Calculated properties

We ran DD-PBE0 on HSE06 geometries on a Ga(P) center in indium monophosphide (charge +3, spin 1/2, about Cs symmetry, nucleus: In with 4 P at 2.54 to 2.58 Å, 6.51 Å from the atom with the most spin, mean of 2 alike) (remark: this charge is never the stable one; the isotropic part lacks core polarization) and found that its A_iso(¹¹⁵In) is 15.5 MHz and its ¹¹⁵In anisotropic HF coupling A_aniso (A∥ = A_iso + 2A_aniso) is 4.38 MHz.